SnSiGe8C2 (Cm)
functional: PET-OMat-S (machine-learned potential)
remark: doubtful: the cell and its end members may not have kept one structure
energy relative to the composition-weighted average of SnGe4C and SiGe4C in their Cm forms: -56.95 meV/atom